| Formula | Space group | Case | Functional | Remark | Result |
|---|---|---|---|---|---|
| GeCl$_{4}$ adsorbed on the amorphous Al$_{2}$O$_{3}$ surface carrying 7.2 OH per square nanometre | - | adsorbed without dissociation, 0.90/nm² | rev-vdW-DF2//r²SCAN+rVV10 | not checked against measurements; one small patch, and a learned potential made the glass; the surface is metastable, as it has a lower form; a bond of the surface opens | E$_{ad}$ (negative values indicate attraction to the surface) -0.71 eV |
| SiO$_{2}$ on polar-face GaN | - | Ga atom (bonded to 1 H at 1.74 Å and 4 N at 1.97 to 2.08 Å; bonded to the added H; 1.2 Å into the GaN from the interface at the N face (000-1) of GaN) at interstitial H (charge -1; 2.0 Å into the GaN from the interface at the N face (000-1) of GaN) in a stack | PBEsol ΔSCF on HSE06 geometries | atoms' shifts narrowly missed their lab check; one small model of the interface | shift in the gallium 2p core-electron binding energy from its mean inside the pristine GaN -0.44 eV; initial-state (IS) core-level shift ΔE$_{IS}$ of Ga 2p, with the mean binding energy inside the defect-free GaN taken as zero -0.53 eV; Ga 2p core-level shift due to final-state screening, measured from the interior average of the GaN with the defect absent 0.09 eV |
| atomic I adsorbed on Al-terminated θ-CuAl2(001) | - | - | r²SCAN+rVV10//rev-vdW-DF2 | the same calculation in rev-vdW-DF2 missed its lab check on binding energies | ΔG$_{ads}$ (harmonic approximation, 200 °C, 10 Pa) -2.00 eV; ΔG$_{ads}$ (harmonic approximation, 300 °C, 10 Pa) -1.80 eV; ΔG$_{ads}$ (harmonic approximation, 400 °C, 10 Pa) -1.60 eV |
| aqueous conversion of [YCl2(OH)(H2O)4] (pentagonal bipyramidal, singlet) to [YCl2(OH)(H2O)3] (octahedral, singlet) | - | reaction balanced with liquid water | LC-ωPBE-D3(BJ)/SMD//B3LYP-D4 with no outer waters | not checked against measurements | standard Gibbs energy difference (products − reactants) at 25 °C -7.3 kJ/mol |
| gas-phase dissociative ionization e⁻ + BMe(AsH3) → BMe⁺ + AsH3 + 2 e⁻ | - | - | ωB97M-V//ωB97X-D3(BJ) | not checked against measurements; a ground state's spin is unsure | 0 K thermochemical limit for the reaction 8.80 eV |
| gas-phase dissociative ionization e⁻ + W(vinyl)Cl5 → W(vinyl)Cl4 + Cl⁺ + 2 e⁻ | - | - | ωB97M-V//ωB97X-D3(BJ) | not checked against measurements | 0 K thermochemical limit for the reaction 14.69 eV |
| SiMe(OMe)3 adsorbed on α-cristobalite SiO2(101) with 4.9 single silanols per nm² | - | coverage 0.61 per nm², intact | r²SCAN+rVV10 | - | Bader charge on the adsorbate (net, positive for electron loss) 0.07 e; change in vacuum level on adsorption -0.85 eV |
| interstitially B-doped Σ3 (111)[1-10] symmetric tilt GB in bcc W | - | boron at an areal density of one atom per 0.17 nm² of interface, tensile loading normal to the interface at 0 K, no transverse strain allowed, 30-site bicrystal with a minimum width of 4.5 Å and interfaces 14 Å apart | r2SCAN | - | mean lateral stress (at the highest normal stress, tension positive) 24.9 GPa; shear stress on the boundary plane (at the highest normal stress) 0.0 GPa |
| the aqueous cleavage of the Ge-H bond of Ge(SiH3)(OH)2-H (a cluster model of SiGe) by water | - | 3 further explicit waters, in pure water, associative path | LC-ωPBE-D3(BJ)/SMD//B3LYP-D4 | this method missed its lab check; in ωB97M-V/SMD it lies below a neighboring minimum, so is no barrier from that side | Gibbs free energy of the first transition state (Ge-O bond formation and 2 H transfers) relative to the separated reactants at 25 °C 95.2 kJ/mol |
| nitrided Si(001)/SiO$_{2}$ stack | - | O atom (bonded to 2 Si at 1.61 to 1.62 Å with an angle of 158°; 3.3 Å from the defect's centre; 0.7 Å into the amorphous SiO2 from the interface) at an N dangling bond (backed by two Si) with O in place of the N (charge 0; 1.9 Å into the amorphous SiO2 from the interface) in a stack | PBEsol ΔSCF on HSE06 geometries | atoms' shifts narrowly missed their lab check; one small model of the interface | O 1s binding energy shift with respect to the same atom without the defect -0.15 eV; initial-state contribution to the O 1s core-level shift relative to the same atom without the defect -0.20 eV; O 1s ΔBE, final-state part (with defect minus without, same atom) 0.05 eV |
| amorphous InGaZnO$_{4}$ (a-InGaZnO$_{4}$) | - | O atom (bonded to 2 In and 2 Zn; 3.70 Å from the defect) at interstitial H (charge +1; as a hydroxyl; nearest metals Ga at 2.3 Å, In at 2.6 Å, Ga at 2.6 Å, Zn at 2.7 Å and Ga at 2.9 Å) | r2SCAN | not checked against measurements; a learned potential made the glass; without the cell's charged background, about 0.2 eV higher per unit of positive charge; with the core hole its sign may differ | initial-state chemical shift of the O 1s binding energy from its mean in the defect-free film 0.38 eV; change in the atom's initial-state O 1s binding energy on introducing the defect 0.16 eV |
| monoclinic HfO2 | P21/c | interstitial He, in the lowest form on its migration path | r2SCAN | not checked against measurements | lowest eigenvalue of the elastic dipole tensor in charge state 0 (positive for lattice expansion) 2.1 eV; middle principal value of the elastic dipole tensor P$_{ij}$ at q = 0 (positive = expands the crystal) 3.3 eV; elastic dipole tensor, max. principal value (q = 0, > 0 for expansion) 4.9 eV |
| initially clean Cu(110) after adsorption of 16.7 N atoms per nm² | - | removal of one surface atom as Cu(g), 0.72 nm² surface cell | rev-vdW-DF2//r²SCAN+rVV10 | not checked against measurements; a rebuilt layer, which a real surface needn't reach; an upper bound; the slab may be too thin | removal energy at the easiest site found, with any ligands taken from the surface 4.29 eV |
| Zn-O bond cleavage in Zn(OH)(H$_{2}$O)$_{2}$-OZn(OH)(H$_{2}$O)$_{2}$ (a cluster model for In, Ga, Zn or Sn oxides such as IGZO or ITO) by H$_{2}$PO$_{4}$⁻ in aqueous solution | - | pathway with the entering group first bound to the metal, at 1 M etchant with 3 more explicit waters | ωB97M-V/C-PCM//B3LYP-D4 | this method missed its lab check; includes the metal's uptake of water; the metal may hold too few waters; forms with a further bridge, which can be much lower, were left out | ΔG$_{RC}$ relative to isolated reactants (T = 25 °C) -25.3 kJ/mol; first transition-state free energy referenced to the reactants at infinite separation (zinc–oxygen bond formation, 25 °C) -9.6 kJ/mol; ΔG of the first intermediate (bond unbroken, new non-aqua ligand on the metal) vs. separated reactants at 25 °C -50.1 kJ/mol; G(INT2) − G(separated reactants) at 25 °C (bond intact, new non-aqua ligand on the metal) -40.8 kJ/mol; ΔG(TS3, Zn–O cleavage) vs. separated reactants at 25 °C -14.0 kJ/mol; G$_{rel}$ of the product complex (25 °C, reference: infinitely separated reactants) -28.7 kJ/mol |
| single oxygen vacancy with an added NH unit near the amorphous HfO$_{2}$/amorphous In$_{2}$O$_{3}$ heterointerface | - | 0.6 Å deep in a-In$_{2}$O$_{3}$, measured from interface 1 | r2SCAN | one site in one model; one charge is only metastable; the glass itself may hold the carrier; includes a wider rearrangement of the stack; the same calculation in HSE06 missed its lab check | Fermi level above the amorphous In$_{2}$O$_{3}$ VBM at which charge states +2 and +1 have equal formation energy 1.39 eV |
| fcc-Al(111)/CsCl-structured RhAl(110) heterointerface | - | ordered bottom → top, 13:7 lateral supercell, strained ≤1.3%, close-packed directions in parallel | PBEsol + Landauer transport | the same calculation in r2SCAN missed its lab check on sharp joins of pure metals; an idealized interface | resistance–area product (RA) 1.83 fΩ m²; electron reflection coefficient R (mean), bottom Al side incidence 80.2 %; mean electron reflection probability, upper RhAl side 28.1 %; area-normalized Landauer conductance 0.2953 ×10¹⁵ S/m² |